* HgCdSe2 (P3m1, trigonal), biaxially strained by +1% in the (0001) plane, cell otherwise fixed: Stillinger-Weber (force field) energy relative to the unstrained structure 2.126 meV/atom, half-trace of the in-plane stress tensor (compression negative) 1.215 GPa
* Mg2CdZnO4 (Pm), -2% biaxial strain in the (001) plane: SevenNet-l3i5 (machine-learned potential) energy relative to the unstrained structure 4.802 meV/atom, half-trace of the in-plane stress tensor (compression negative) -2.849 GPa
* Sn2S3Se (P3m1, trigonal), +2.25% shear deformation between [11-20] and [1-100]: MACE-MPA-0+D3(BJ) (machine-learned potential) energy relative to the unstrained structure 1.515 meV/atom, shear stress τ 0.923 GPa
* Ti2HfSi2 (I4/mmm, tetragonal), under biaxial strain of -1.2% in the (110) plane: PET-OMat-S (machine-learned potential) energy relative to the unstrained structure 3.982 meV/atom, half-trace of the in-plane stress tensor (compression negative) -3.287 GPa
* GeBi2Te4, nanosheet, in-plane uniaxial ε = -0.5%, ⊥ shortest lattice translation: DFT (PBE) energy relative to the unstrained structure 0.149 meV/atom, in-plane uniaxial stress (+ tensile, − compressive) -0.354 N/m
* YAl3O6 (R3), -3.6% uniaxial strain along [0001], other dimensions held: MACE-MPA-0 (machine-learned potential) energy relative to the unstrained structure 12.33 meV/atom, uniaxial stress σ (positive in tension) -11.36 GPa
* tetragonal scheelite VBiO4, ε_[110] = -0.75%, uniaxial: DFT (PBEsol) energy relative to the unstrained structure 0.357 meV/atom, uniaxial stress σ (positive in tension) -1.183 GPa
* Si3Ge2Sn (P3m1), +0.5% uniaxial strain along [0001]: GFN1-xTB (tight binding) energy relative to the unstrained structure 0.232 meV/atom, uniaxial stress σ (positive in tension) 0.599 GPa
* GeSi5N8 (R-3m, rhombohedral), biaxially strained by +1.5% in the (0001) plane, cell otherwise fixed: PET-OMat-S+D3(BJ) (machine-learned potential) energy relative to the unstrained structure 8.972 meV/atom, half-trace of the in-plane stress tensor (compression negative) 10.81 GPa
* In5P3As2 (Cm, monoclinic), ε_[010] = +1.2%, uniaxial: r2SCAN meta-GGA energy relative to the unstrained structure 1.032 meV/atom, uniaxial stress σ (positive in tension) 1.022 GPa
* Ru3LaSi2 (P6/mmm, hexagonal), under biaxial strain of +4.5% in the (0001) plane: PET-MAD-S 1.6 (machine-learned potential) energy relative to the unstrained structure -5.644 meV/atom, half-trace of the in-plane stress tensor (compression negative) -1.721 GPa
* Sc2YN3 (P-3m1, trigonal), under biaxial strain of -3% in the (0001) plane: MACE-MPA-0 (machine-learned potential) energy relative to the unstrained structure 31.57 meV/atom, half-trace of the in-plane stress tensor (compression negative) -13.90 GPa
* HfZrNb2O8 (Pmm2), +0.5% biaxial strain in the (001) plane: PET-MAD-S 1.6 (machine-learned potential) energy relative to the unstrained structure 0.961 meV/atom, half-trace of the in-plane stress tensor (compression negative) 2.833 GPa
* GeSi5C6 (P3m1, trigonal), uniaxially strained by +3% along [11-20], zero transverse strain: CHGNet 0.3.0 (machine-learned potential) energy relative to the unstrained structure 7.534 meV/atom, uniaxial stress σ (positive in tension) 7.704 GPa
* TiHf2GeO8 (P2, monoclinic), uniaxially strained by +1.5% along [001], zero transverse strain: r2SCAN meta-GGA energy relative to the unstrained structure 1.683 meV/atom, uniaxial stress σ (positive in tension) 3.342 GPa
* double perovskite LiSr2ReO6 (Fm-3m), +3% uniaxial strain along [111]: r2SCAN meta-GGA energy relative to the unstrained structure 5.773 meV/atom, uniaxial stress σ (positive in tension) 5.000 GPa